| Crystal | Symmetry | Method | TO phonon at Γ [cm⁻¹] | observed |
|---|---|---|---|---|
| sylvite (KCl) | - | vdW-DF3-opt2 | 152 | zone-centre TO phonon = 143 cm⁻¹ (300 K, absorption spectra) |
| rock-salt CrN | Fm-3m, No. 225 | PBE+U | 368 | - |